Calculated properties

| Formula | Symmetry | System | Method | Remark | Result |
|---|---|---|---|---|---|
| Nb2WVS8 | Pmm2 | neutral antisite vanadium on the Nb sublattice (site 2 of 2), 24 atoms/cell | HLE17 | - | spin polarization near EF -45.68 %; largest local magnetic moment (spin contribution) 1.877 Bohr magnetons |
| Ag2Te2Se | C2/m | (100) surface, 10.4 Å film | vdW-DF2 | - | mean density of states in a window of roughly ±0.2 eV centred on EF 0.431 states/eV per atom |
| ScPd6Sn2 | P-62m | - | GGA-PBEsol | - | incompressibility 150 GPa |
| CrRh | P4/mmm | (110) slab, slab thickness = 9.2 Å | HSE06 hybrid DFT | - | net spin moment 1.81 μB per atom |
| Cu4TiTe4 | I-42m | - | optB88-vdW | - | volume per atom 24.3 Å^3/atom |
| akimotoite (MgSiO3) | - | point defect Te_Si, 1 of 8 replaced | HSE06 hybrid DFT | doubtful: it includes the strain energy of another functional's geometry | substitution energy E_sub 8.71 eV |
| CsGaP | Immm | (100) slab, slab thickness = 7.7 Å | DFT-LDA | - | ionisation energy 3.63 eV |
| TiNbMoCo | Imm2 | (010) surface, 8.5 Å film | GGA-PBEsol | - | mean density of states in a window of roughly ±0.2 eV centred on EF 1.147 states/eV per atom |
| HgSbP | P3m1 | (11-20) surface, 5.8 Å film | PBEsol+D3 | - | EA 3.87 eV |
| B2CS | I-42d | (110) surface, 5.8 Å film | DFT-LDA | - | EA 4.52 eV |
| CdI2 | - | free-standing 2D crystal | HSE12 | - | ionisation energy 7.24 eV |
| CsLiFeS2 | Cmme | P substituting for S, 1 in 12 | r2SCAN meta-GGA | - | substitution energy E_sub 2.32 eV |
| MgScPdNi | F-43m | neutral Pd-on-Sc antisite, 32-atom cell | GAM | - | mean density of states in a window of roughly ±0.4 eV centred on EF 0.634 states/eV per atom |
| Sr2In4O7N | Pma2 | intermediate defect pair | HSE06 hybrid DFT | - | total spin moment per cell 2 Bohr magnetons; largest local magnetic moment (spin contribution) 0.749 Bohr magnetons |
| PdZrMoSe6 | Cm | - | rVV10 | - | volume per atom 22.9 Å^3/atom |
| HfTi7C2N2 | Pmm2 | point defect Si_C (site 2 of 2), 1 of 8 replaced | r²SCAN+SOC | doubtful: it includes the strain energy of another functional's geometry | substitution energy E_sub 2.86 eV |
| BaCa2Sn | Cmcm | (001) surface, 4.5 Å film | HSE06 hybrid DFT | doubtful: it includes the strain energy of another functional's geometry | specific surface energy 0.56 J/m^2 |
| Zr2NiAl8 | P4/mmm | - | TM | - | mean density of states in a window of roughly ±0.4 eV centred on EF 0.380 states/eV per atom |
| D019 Ti3Al | - | point defect Ir_Al, 1 of 6 replaced | GGA-PBEsol | - | substitution energy E_sub 0.04 eV |
| LaTaO4 | Cmc2_1 | point defect Gd_Ta, 1 of 4 replaced | PET-OMat-S (machine-learned potential) | - | substitution energy E_sub 3.14 eV |
| Ta6Ni7 | R-3m | - | MACE-MPA-0 (machine-learned potential) | - | incompressibility 201 GPa |
| NiS2 | Pnnm | (100) slab, slab thickness = 13.6 Å | DFT-LDA | doubtful: it includes the strain energy of another functional's geometry | specific surface energy 0.89 J/m^2 |
| Sc6GeTe5 | C2/m | (010) slab, slab thickness = 6.1 Å | r2SCAN meta-GGA | - | ⟨dNN⟩ 2.750 angstrom; height difference between the highest and lowest nuclei in the film 4.357 angstrom; shortest interatomic distance 2.571 angstrom |
| BaPt2InSn | P-1 | point defect C_i (q = 0), 30 atoms/cell | r²SCAN+SOC | - | mean density of states in a window of roughly ±0.4 eV centred on EF 0.507 states/eV per atom |